Computed values

crystal, symmetry, method, result
hexagonal SrAlGe, P6_3/mmc, r²SCAN, imaginary part of the interband dielectric function at 3 eV 15; imaginary part of the interband dielectric function at 5 eV 6.2
BaPd3P, P4/nmm, r²SCAN, minimum Pd–P interatomic distance 2.37 Å; minimum Ba–Pd interatomic distance 3.15 Å
monoclinic Mg4Ag2Ga5, P2/m, r²SCAN, stiffness coefficient c46 0.4 GPa
triclinic Fe3TiO6, P1, r²SCAN+U, net magnetic moment μ 0.40 μB per atom
hexagonal Ti4AuC2Sb, P-6m2, r²SCAN, stiffness coefficient c11 265 GPa; stiffness coefficient c12 112 GPa; stiffness coefficient c13 95.8 GPa; stiffness coefficient c33 288 GPa; stiffness coefficient c44 58.3 GPa
trigonal Ba3Nb2MoO9, P-3m1, r²SCAN+U, bulk elastic modulus 171 GPa
monoclinic Cs2CdThO4, P2/m, r²SCAN shifted to the HSE06 gap, principal refractive index at 589 nm (axis nearly normal to the ab plane) 1.95; n(589 nm) at 6° from the a axis 2.01; nb(589 nm) 2.03
trigonal AgMgPuCl6, P-31c, r²SCAN+U, V/N 25.8 Å3/atom
Sr3Hg2Sb4, C2/m, r²SCAN+rVV10, avg. Bader vol. (Sr) 20.3 Å³; avg. Bader vol. (Hg) 28.6 Å³; avg. Bader vol. (Sb) 40.0 Å³
monoclinic K2CdZn2O4, C2/m, r²SCAN, avg. Bader vol. (K) 18.9 Å³; avg. Bader vol. (Cd) 14.9 Å³; avg. Bader vol. (Zn) 10.6 Å³; avg. Bader vol. (O) 15.4 Å³
Cr2Ni9Ga, P4/mmm, r²SCAN, optical reflectivity R at 450 nm 63 %; optical reflectivity R at 550 nm 68 %; optical reflectivity R at 633 nm 70 %; optical reflectivity R at 650 nm 70 %
monoclinic C14H18Cl4MoN2, C2/m, r²SCAN+rVV10, formation energy per atom -0.25 eV/atom
cubic Au2AgIn, Fm-3m, r²SCAN, average Au Bader charge -0.51 e; average Ag Bader charge 0.18 e; average In Bader charge 0.84 e
tetragonal Hf3Mn2Ni, P4/mmm, r²SCAN, "plasma energy ħω_p 3.64 eV; Fermi-surface rms average of vF 4.04 ×10⁵ m/s; bulk resistivity × electron mean free path 18.0 ×10⁻¹⁶ Ω m²; ħω_p,min 3.62 eV; maximum plasma frequency 3.65 eV; resistivity scaling figure of merit ρλ for the best axis 17.1 ×10⁻¹⁶ Ω m²"
FrScO2, Pna21, r²SCAN, EFG tensor eigenvalue Vzz for Fr 10.3 ×10²¹ V/m²; francium electric field gradient (EFG) asymmetry parameter 0.32; EFG tensor eigenvalue Vzz for Sc -0.67 ×10²¹ V/m²; scandium electric field gradient (EFG) asymmetry parameter 0.64; magnitude of e²qQ/h at the Sc site 3.55 MHz; maximum scandium nuclear quadrupole resonance (NQR) frequency 0.729 MHz
triclinic NiAu7Zn4, P-1, r²SCAN, V/N 16.1 Å3/atom